Calculated properties

compound & symmetry & theory & ρ × λ (worst axis) [×10⁻¹⁶ Ω m²] \\
\hline
HfPtAu & No. 107 & r2SCAN & 18.4 \\